Crystal & Symmetry & Theory & σ$_{abs}$/V for a small spherical nanoparticle in water at λ = 400–700 nm [μm²/μm³] & σ$_{abs}$/V for a small spherical nanoparticle in water at λ = 700–1350 nm [μm²/μm³] \\
\hline
Al$_8$ZnNi$_6$ & R$\bar{3}$ & r2SCAN & 18 & 8.1 \\
CuBaS$_2$ & P4/nmm & r2SCAN & 8.5 & 20 \\
Ba3Pd2Sb4 & C2/m & r²SCAN+rVV10 & 17 & 6.3 \\
MoW$_2$Nb$_3$ & Imma & r2SCAN & 12 & 3.9 \\
PdSc$_6$Te$_2$ & P$\bar{6}$2m & r2SCAN & 20 & 5.9 \\
ZrNbMo14 & Cmmm & r2SCAN & 9.6 & 3.7 \\
MoTa$_7$ & R$\bar{3}$m & r2SCAN & 16 & 4.6 \\
BiFeLa$_3$ & R3m & r²SCAN+rVV10 & 11 & 6.6 \\
Au$_2$PdMg$_5$ & Pbam & r2SCAN & 18 & 1.7 \\
SnPd$_5$Mg$_2$ & Pbam & r2SCAN & 20 & 3.3 \\
La$_3$O$_4$Te & P4/mmm & r2SCAN & 3.0 & 26 \\
Hf$_5$ScN$_6$ & C2/m & r2SCAN & 72 & 0.64 \\
In$_2$Ag$_4$CaBa & R$\bar{3}$m & r2SCAN & 36 & 5.7 \\
AlIr$_2$Zr$_2$ & Immm & r2SCAN & 15 & 5.5 \\
SrPdAgGa2 & P4/nmm & r2SCAN & 30 & 3.2 \\
Cu$_9$Sc$_2$Ca & R$\bar{3}$m & r2SCAN & 26 & 3.7 \\
MoTaTi & Cm & r2SCAN & 12 & 4.2 \\
Sr2LaCu6 & P6/mmm & r2SCAN & 25 & 6.5 \\
Hf$_4$ScN$_5$ & R$\bar{3}$m & r2SCAN & 68 & 0.77 \\
hcp Eu & P63/mmc & r2SCAN & 27 & 7.0 \\
Ni$_{12}$Ca$_2$Si$_7$ & P$\bar{6}$ & r2SCAN & 21 & 5.5 \\
AlCuHf & Imm2 & r2SCAN & 17 & 6.3 \\
InNbCo$_2$ & Fm$\bar{3}$m & r2SCAN & 7.8 & 1.8 \\
W2IrB2 & Immm & r2SCAN & 11 & 3.6 \\
Sr$_2$SbO$_2$Te$_2$ & C2/m & r²SCAN+rVV10 & 6.4 & 2.6 \\
Zn$_3$Ag$_2$Ba & P6/mmm & r2SCAN & 21 & 3.8 \\
Y2Cu4AuGa3 & P-4m2 & r2SCAN & 31 & 3.1 \\
Ho1 Ni2 Si2 & I4/mmm & r2SCAN & 22 & 7.0 \\
AlZrPd$_2$ & P4/mmm & r2SCAN & 25 & 5.1 \\
Ti$_{13}$Zr$_3$ & Amm2 & r2SCAN & 12 & 3.8 \\
NbTaAgS$_4$ & P3m1 & r²SCAN+rVV10 & 6.5 & 2.7 \\
W$_6$VTa$_5$ & Immm & r2SCAN & 13 & 4.8 \\